The bound He–vacancy pair, with the vacancy on the C site, in hexagonal Ti₂AlC (#194) (3 Ti neighboring He, counting the cost of forming the C vacancy, chemical potentials from gas-phase He and elemental C) was studied in RPBE on rescaled r2SCAN geometries (remark: not checked against measurements), where its solution energy without ZPE correction equals 5.44 eV and its ZPE-corrected solution energy (ZPE from r2SCAN) equals 5.53 eV. Al on Zn's site next to Li on Zn's site in InGaZnO4 (P2/m) (Ga and Zn ordered in rows, charge +1, spin 1/2, about C1 symmetry, nucleus: Ga with 4 O at 1.84 to 1.89 Å, 2.63 Å from the atom with the most spin) was studied in hybrid DFT (HSE06), where its ⁶⁹Ga quadrupolar coupling constant CQ equals -8.64 MHz, its quadrupole asymmetry parameter equals 0.76, its spin-up minus spin-down electron count in the atom's Voronoi cell equals -0.005 electrons, its s-projected spin magnetization within the atom's PAW sphere equals -0.003 electrons, its spin-up minus spin-down p occupation in the atom's PAW sphere equals -0.005 electrons and its Nd↑ − Nd↓ in the atom's PAW sphere equals 0.001 electrons. Within DFT (r2SCAN), F-site Se (SeF) in rutile magnesium fluoride (#136) (remark: the spin is unsure) is found to have a N_unpaired (q = +5) of 0.0, a N_unpaired (q = +4) of 1, a N_unpaired (q = +3) of 0.0, a N_unpaired (q = +2) of 1, a N_unpaired (q = +1) of 2 and a N_unpaired (q = 0) of 1. The H-H pair (Hᵢ–Hᵢ) in 3C-gallium(III) phosphide (charge 0, D2d symmetry, local vibrational mode: the 3rd highest of 3, mainly a rattling of the whole H2 molecule) was studied in RPBE at r2SCAN's lattice, where its harmonic mode frequency ω (64-site supercell, Brillouin zone sampled at one point) equals 665 cm-1. Within DFT (r2SCAN), Cd-doped wurtzite ZnS with Cd on 8.33% of cation sites (zero pressure, single Zn₄₄Cd₄S₄₈ SQS realization, lowest switching path found with all atoms free to move independently, 48 f.u.) (remark: not checked against measurements) is found to have an activation barrier for ferroelectric switching of 77.0 meV per formula unit. Within RPBE//rev-vdW-DF2, atomic hydrogen on the aluminum/iridium-terminated IrAl(110) surface precovered with chlorine at 8.8 atoms/nm² (periodic surface cell of 1.02 square nanometres) (remark: the same calculation in rev-vdW-DF2 missed its lab check on clean surfaces; the surface itself rearranges) is found to have a formation energy relative to H₂(g) of -0.05 eV and a change in adsorption energy relative to the clean surface (positive = weaker binding) of 0.46 eV. Within HISS, a C vacancy near the interface of SiO2 on the polar faces of 4H-SiC (model 3) (1.2 Å into the 4H-SiC from interface 1, the Si face, (0001), of 4H-SiC against SiO2, at a site bonded to 4 Si, Fermi level at the VBM of 4H-SiC, against graphite) (remark: one site in one model; not converged with the cell's size; not checked against measurements) is found to have a ΔHf (q = -2) of 11.21 eV. the combined attack of HF and H₃O⁺ on a SiH(OH)₂-GeH₃ cluster representing SiGe with Si–Ge bond rupture in aqueous medium (reactants plus 3 explicit H2O, preformed etchant complex conc. 1 M, associative mechanism) was studied in ωB97M-V/C-PCM//B3LYP-D4 (remark: this method missed its lab check), where its ΔG of the reactant complex vs. separated reactants (25 °C) equals 26.2 kJ/mol, its Gibbs free energy of the first transition state (Si-F bond formation and H transfer) relative to the separated reactants at 25 °C equals 76.9 kJ/mol, its free-energy difference at 25 °C (first intermediate, an adduct, minus separated reactants) equals 60.6 kJ/mol, its Gibbs free energy change ΔG on going from the separated reactants to the second TS (Si–Ge scission) at 25 °C equals 90.3 kJ/mol, its Gibbs free energy of the second intermediate (bond cleaved, new group on the central atom) relative to the separated reactants at 25 °C equals 70.0 kJ/mol and its free energy of the product complex with respect to the isolated reactants at 25 °C equals -88.3 kJ/mol.